DFT results

When tetragonal SnGeSb<sub>2</sub> (110) [#122] (5.7 Å film) is calculated with PBEsol, the surface energy γ is 0.3 J/m².
When the (100) surface of Al2Ga3P5 [I-4m2] (7.8 Å film) is calculated with LDA (remark: doubtful: it includes the strain energy of another functional's geometry), the surface energy γ is 1.0 J/m².
When cubic elemental silver (110) [#225] (8.6 Å film) is calculated with PBE, the surface energy γ is 0.9 J/m². When Ag (Fm-3m) is measured, the mean surface energy is 1.14 J/m² (crystal-vapor).
We ran MACE-MPA-0 (machine-learned potential) on Th2S3-type titanium sesquioxide (001) [#62] (12.3 Å film) and found that its surface energy γ is 1.5 J/m².